Computed values

| Crystal | Space group | System | Functional | Remark | Result |
|---|---|---|---|---|---|
| triclinic In3SnBi | P-1 | Sb-for-Sn substitution, 1 in 6 | PBEsol | - | density of states within about 0.4 eV of the Fermi level 0.458 states/eV per atom |
| tetragonal IrNi2 | I4/mmm | (001)-oriented surface, 15.4 Å film | HSE06 | - | work function 4.78 eV |
| orthorhombic MoWTe4 | Pmn2_1 | - | LDA | doubtful: it includes the strain energy of another functional's geometry | energy of mixing from MoTe2 and WTe2 in the P21/m structure 0.710 meV/atom |
| tetragonal HfPdCu | P4/nmm | Ag-for-Pd substitution, 1 in 8 | r2SCAN | - | density of states within about 0.4 eV of the Fermi level 0.300 states/eV per atom |
| orthorhombic Sc2Pt4AlGe | Amm2 | (010)-oriented surface, 8.8 Å film | HSE06 | - | calculated band gap 0.00 eV |
| Zr5FePt2 | Pbam | (100) surface, 7.2 Å film | r2SCAN | - | work function 3.06 eV |
| trigonal Rh2NiZn3 | P-3m1 | (10-10)-oriented surface, 7.2 Å film | r2SCAN+rVV10 | - | surface energy 2.38 J/m2 |
| monoclinic SrSeO3 (strontium selenite) | P2_1/m | (100)-oriented surface, 4.2 Å film | r2SCAN | - | ionization energy 5.72 eV |
| WCu4Al3 | - | (110) slab, about 8 Å thick, with Ta for the outermost Al | BEEF-vdW | - | density of states within about 0.2 eV of the Fermi level 0.672 states/eV per atom |
| tetragonal PdNi2Zn3 | P4/mmm | - | r2SCAN | - | lattice constant a 2.779 Å; lattice constant c 9.609 Å; density 9.397 g/cm³; mean distance to the nearest neighbour 2.510 Å; shortest distance between two atoms 2.481 Å |
| hexagonal BaGa3 | P6_3/mmc | - | PBEsol | - | density of states within about 0.2 eV of the Fermi level 0.563 states/eV per atom |
| orthorhombic CsAc2F7 | Cmmm | (100)-oriented surface, 3.9 Å film | HISS+SOC | - | calculated band gap 7.54 eV |
| cubic Cs2KIrH6 | Fm-3m | neutral missing Cs atom, 40-atom cell | WC | - | net spin moment of the cell 1 μB; largest spin moment on one atom 0.220 μB |
| rhombohedral Cs4HgP2 | R-3m | neutral P-on-Hg antisite defect, 28-atom cell | PBEsol | - | net spin moment of the cell 1 μB; largest spin moment on one atom 0.157 μB |
| trigonal SrFeO6I | P312 | (11-20)-oriented surface, 5.2 Å film | r2SCAN+rVV10 | not the ground state | electron affinity 5.54 eV |
| cubic Ti2CrIr | Fm-3m | - | LDA | - | density of states within about 0.4 eV of the Fermi level 0.954 states/eV per atom; spin polarisation near the Fermi level -30.19 %; largest spin moment on one atom 0.730 μB |